Calculated properties

crystal	system	method	alloy formation energy referenced to the corresponding GaSe and InSe sheets [meV/atom]
In2GaSe3	two-dimensional (2D) nanosheet	DFT-PBEsol	1.981